Relaxed structures from a DFT study of the reaction O-Sb(NMe2)2* + H2S → O-Sb(NMe2)(SH)* + HNMe2 (co-reactant's ligand exchange; following O-H* + Sb(NMe2)3 → O-Sb(NMe2)2* + HNMe2; the grafted Sb is bonded to one O of the surface) on α-cristobalite SiO2(101) with 4.9 single silanols per nm²

They can include metastable forms and reference structures, such as a clean host or a free molecule. Learned potentials proposed many of the starting structures, and made any amorphous part.

A slab (C2H22NO64SSbSi32), relaxed in r2SCAN+rVV10 with the first 40 atoms held:
123
Lattice="12.8567 0 0 -2.0524 12.6918 0 0 0 27.5" pbc="T T F"
H 7.08 2.814 6
H 3.353 5.987 6
H -0.375 9.16 6
H 8.755 12.333 6
H 1.73 0.184 6.474
H 10.859 3.357 6.474
H 7.132 6.53 6.474
H 3.405 9.703 6.474
O 5.86 1.102 7.332
O 2.133 4.275 7.332
O 11.262 7.448 7.332
O 7.535 10.621 7.332
Si 6.589 2.542 7.355
Si 2.862 5.715 7.355
Si -0.866 8.888 7.355
Si 8.264 12.061 7.355
Si 2.254 0.294 7.843
O 9.266 0.518 7.774
Si 11.383 3.467 7.843
O 5.539 3.691 7.774
Si 7.656 6.64 7.843
O 1.812 6.864 7.774
Si 3.929 9.813 7.843
O 10.942 10.037 7.774
O 0 2.816 7.898
O 9.129 5.989 7.898
O 5.402 9.162 7.898
O 1.675 12.335 7.898
Si 5.232 0.017 8.345
O 2.383 1.84 8.29
Si 1.505 3.19 8.345
O 11.512 5.013 8.29
Si 10.634 6.363 8.345
O 7.785 8.186 8.29
Si 6.907 9.536 8.345
O 4.058 11.358 8.29
O 7.806 2.577 8.414
O 4.078 5.75 8.414
O 0.351 8.923 8.414
O 9.48 12.096 8.414
Si 10.775 11.237 8.849
Si 9.108 1.719 8.855
O 10.408 2.677 8.863
Si 5.378 4.892 8.854
O 6.68 5.847 8.864
Si 1.65 8.065 8.853
O 2.953 9.02 8.864
O -0.775 12.189 8.866
O 5.244 0.656 9.83
O 1.52 3.833 9.822
O 10.666 7.006 9.822
O 6.938 10.173 9.825
O 10.533 10.654 10.334
O 8.94 1.151 10.359
O 5.188 4.327 10.357
O 1.462 7.49 10.352
O 9.214 5.328 11.221
O 5.476 8.512 11.238
O 1.737 11.689 11.223
Si 4.587 0.407 11.285
O 0.096 2.149 11.251
Si 0.863 3.576 11.266
Si 9.992 6.748 11.258
Si 6.268 9.925 11.266
O -0.165 4.777 11.608
O 8.963 7.946 11.593
O 5.258 11.135 11.602
O 3.584 1.62 11.65
Si 9.408 1.357 11.898
Si 5.667 4.533 11.892
Si 1.931 7.701 11.888
Si 11.053 10.837 11.854
O -0.334 10.197 12.005
O 7.142 3.928 12.13
O 3.405 7.098 12.14
O 10.881 0.755 12.165
O -1.669 12.397 12.247
O 9.517 2.923 12.282
O 5.783 6.099 12.274
O 2.038 9.263 12.279
Si 1.187 10.642 12.336
O 5.758 0.407 12.403
Si 12.439 1.1 12.386
O 2.029 3.617 12.382
Si 8.688 4.303 12.37
O 11.146 6.769 12.393
Si 4.951 7.477 12.377
O 7.427 9.934 12.397
Si -0.388 5.907 12.747
Si 8.746 9.063 12.746
O 8.349 0.572 12.832
Si 3.345 2.761 12.78
O 4.626 3.749 12.848
O 0.882 6.907 12.835
O 10.023 10.054 12.833
Si 5.034 12.253 12.756
O 8.909 5.018 13.822
O 5.173 8.173 13.838
O 1.345 11.345 13.77
O -0.15 1.759 13.853
H 0.776 1.761 14.141
O 2.943 2.125 14.215
H 9.808 4.957 14.175
O -0.733 5.201 14.175
H 6.073 8.115 14.187
O 8.417 8.328 14.163
O 4.774 11.518 14.186
H 8.721 7.418 14.262
H 5.105 10.616 14.269
H -0.326 4.348 14.358
H 3.543 1.524 14.694
H -1.423 11.373 15.121
Sb 1.97 10.681 15.533
H -1.037 9.024 15.745
H -0.37 12.633 15.78
C -0.846 11.678 16.005
S 4.648 0.253 16.258
N 0.145 10.683 16.382
C -0.454 9.374 16.61
H 0.314 8.628 16.827
H -1.553 11.832 16.828
H 3.621 0.308 17.125
H -1.129 9.416 17.471

A slab (C2H22NO64SSbSi32), relaxed in r2SCAN+rVV10 with the first 40 atoms held:
123
Lattice="12.8567 0 0 -2.0524 12.6918 0 0 0 27.5" pbc="T T F"
H 7.08 2.814 6
H 3.353 5.987 6
H -0.375 9.16 6
H 8.755 12.333 6
H 1.73 0.184 6.474
H 10.859 3.357 6.474
H 7.132 6.53 6.474
H 3.405 9.703 6.474
O 5.86 1.102 7.332
O 2.133 4.275 7.332
O 11.262 7.448 7.332
O 7.535 10.621 7.332
Si 6.589 2.542 7.355
Si 2.862 5.715 7.355
Si -0.866 8.888 7.355
Si 8.264 12.061 7.355
Si 2.254 0.294 7.843
O 9.266 0.518 7.774
Si 11.383 3.467 7.843
O 5.539 3.691 7.774
Si 7.656 6.64 7.843
O 1.812 6.864 7.774
Si 3.929 9.813 7.843
O 10.942 10.037 7.774
O 0 2.816 7.898
O 9.129 5.989 7.898
O 5.402 9.162 7.898
O 1.675 12.335 7.898
Si 5.232 0.017 8.345
O 2.383 1.84 8.29
Si 1.505 3.19 8.345
O 11.512 5.013 8.29
Si 10.634 6.363 8.345
O 7.785 8.186 8.29
Si 6.907 9.536 8.345
O 4.058 11.358 8.29
O 7.806 2.577 8.414
O 4.078 5.75 8.414
O 0.351 8.923 8.414
O 9.48 12.096 8.414
Si 10.774 11.237 8.847
Si 9.108 1.719 8.853
O 10.408 2.677 8.863
Si 5.377 4.892 8.855
O 6.681 5.847 8.864
Si 1.65 8.065 8.852
O 2.954 9.019 8.864
O -0.775 12.188 8.866
O 5.249 0.651 9.833
O 1.52 3.832 9.822
O 10.668 7.004 9.824
O 6.941 10.173 9.825
O 10.522 10.652 10.329
O 8.941 1.147 10.355
O 5.187 4.33 10.359
O 1.462 7.492 10.352
O 9.228 5.319 11.225
O 5.499 8.493 11.234
O 1.753 11.676 11.228
Si 4.6 0.395 11.291
O 0.114 2.139 11.256
Si 0.875 3.569 11.272
Si 10.001 6.741 11.262
Si 6.282 9.912 11.267
O -0.155 4.765 11.623
O 8.97 7.934 11.604
O 5.261 11.111 11.613
O 3.596 1.604 11.663
Si 11.061 10.826 11.843
Si 9.422 1.349 11.89
Si 5.675 4.524 11.893
Si 1.939 7.698 11.886
O -0.328 10.176 11.966
O 10.894 0.742 12.146
O 7.153 3.918 12.116
O 3.416 7.093 12.124
O -1.653 12.383 12.242
O 9.53 2.913 12.28
O 5.79 6.087 12.29
O 2.046 9.257 12.288
Si 1.183 10.63 12.332
O 5.774 0.39 12.408
Si 12.452 1.086 12.383
O 2.048 3.612 12.379
Si 8.697 4.29 12.367
O 11.158 6.763 12.394
Si 4.96 7.468 12.374
O 7.442 9.928 12.396
O 8.364 0.563 12.826
Si 3.356 2.75 12.787
Si -0.376 5.904 12.754
O 0.896 6.9 12.835
Si 8.758 9.058 12.752
O 10.039 10.044 12.832
Si 5.055 12.24 12.757
O 4.642 3.732 12.852
O 8.909 4.996 13.825
O 5.169 8.177 13.832
O 1.295 11.331 13.77
O -0.152 1.732 13.856
H 0.77 1.727 14.157
O 2.945 2.125 14.223
H 9.802 4.925 14.189
O -0.722 5.217 14.19
H 6.061 8.11 14.197
O 8.429 8.336 14.175
O 4.83 11.52 14.203
H 8.753 7.436 14.292
H 5.072 10.587 14.255
H -0.273 4.395 14.41
H 3.519 1.503 14.705
H -1.371 11.801 15.167
H -1.266 9.301 15.293
Sb 1.834 10.652 15.564
H 5.699 0.047 15.847
C -0.731 9.404 16.248
C -0.89 11.808 16.155
H 1.711 0.053 16.262
H -0.046 8.557 16.35
S 4.466 0.186 16.373
N -0.01 10.668 16.355
H -1.682 11.795 16.912
H -1.47 9.331 17.053

A slab (C2H22NO64SSbSi32), relaxed in r2SCAN+rVV10 with the first 40 atoms held:
123
Lattice="12.8567 0 0 -2.0524 12.6918 0 0 0 27.5" pbc="T T F"
H 7.08 2.814 6
H 3.353 5.987 6
H -0.375 9.16 6
H 8.755 12.333 6
H 1.73 0.184 6.474
H 10.859 3.357 6.474
H 7.132 6.53 6.474
H 3.405 9.703 6.474
O 5.86 1.102 7.332
O 2.133 4.275 7.332
O 11.262 7.448 7.332
O 7.535 10.621 7.332
Si 6.589 2.542 7.355
Si 2.862 5.715 7.355
Si -0.866 8.888 7.355
Si 8.264 12.061 7.355
Si 2.254 0.294 7.843
O 9.266 0.518 7.774
Si 11.383 3.467 7.843
O 5.539 3.691 7.774
Si 7.656 6.64 7.843
O 1.812 6.864 7.774
Si 3.929 9.813 7.843
O 10.942 10.037 7.774
O 0 2.816 7.898
O 9.129 5.989 7.898
O 5.402 9.162 7.898
O 1.675 12.335 7.898
Si 5.232 0.017 8.345
O 2.383 1.84 8.29
Si 1.505 3.19 8.345
O 11.512 5.013 8.29
Si 10.634 6.363 8.345
O 7.785 8.186 8.29
Si 6.907 9.536 8.345
O 4.058 11.358 8.29
O 7.806 2.577 8.414
O 4.078 5.75 8.414
O 0.351 8.923 8.414
O 9.48 12.096 8.414
Si 10.774 11.237 8.849
Si 9.109 1.72 8.852
O 10.407 2.679 8.863
Si 5.377 4.892 8.856
O 6.68 5.847 8.864
Si 1.65 8.066 8.856
O 2.954 9.019 8.864
O -0.775 12.186 8.866
O 5.248 0.639 9.837
O 1.529 3.837 9.818
O 10.665 7.006 9.823
O 6.936 10.173 9.825
O 10.512 10.659 10.333
O 8.947 1.148 10.355
O 5.188 4.326 10.359
O 1.462 7.511 10.364
O 0.118 2.134 11.236
O 9.204 5.331 11.217
O 5.48 8.502 11.236
O 1.753 11.664 11.249
Si 4.592 0.389 11.292
Si 0.877 3.566 11.263
Si 9.99 6.746 11.257
Si 6.269 9.918 11.264
O 3.587 1.6 11.648
O -0.164 4.757 11.603
O 8.965 7.945 11.598
O 5.254 11.126 11.602
Si 9.422 1.364 11.89
Si 5.66 4.523 11.898
Si 1.921 7.704 11.906
Si 11.042 10.832 11.851
O -0.348 10.178 11.963
O 7.14 3.926 12.136
O 10.893 0.765 12.165
O 3.4 7.109 12.151
O 9.523 2.931 12.27
O 5.767 6.089 12.288
O 2.016 9.258 12.34
O -1.665 12.388 12.251
O 5.762 0.395 12.414
Si 12.456 1.099 12.381
O 2.043 3.609 12.375
Si 8.686 4.305 12.367
O 11.145 6.751 12.391
Si 4.949 7.476 12.381
O 7.425 9.933 12.395
Si 1.154 10.631 12.351
Si -0.391 5.885 12.743
Si 8.742 9.063 12.749
Si 5.054 12.254 12.747
O 8.357 0.583 12.822
Si 3.346 2.733 12.787
O 0.878 6.884 12.837
O 10.018 10.051 12.835
O 4.629 3.725 12.852
O -0.124 1.777 13.838
O 8.915 5.009 13.823
O 5.179 8.185 13.836
O 1.219 11.361 13.781
H 0.809 1.79 14.111
O 2.944 2.089 14.207
H 9.822 4.965 14.158
O -0.737 5.165 14.165
H 6.087 8.147 14.169
O 8.388 8.33 14.161
H 5.041 10.592 14.239
O 4.842 11.535 14.195
H -0.374 4.283 14.307
H 8.731 7.438 14.29
H 3.418 1.34 14.671
Sb 1.998 10.998 15.55
H 6.004 0.516 15.877
N 3.905 0.317 16.013
H 5.136 1.972 16.388
H 1.844 0.416 16.452
C 5.176 0.882 16.485
H 0.209 9.058 16.495
S -0.08 10.362 16.649
C 2.796 0.745 16.871
H 2.785 1.838 16.903
H 5.381 0.646 17.538
H 2.879 0.37 17.898
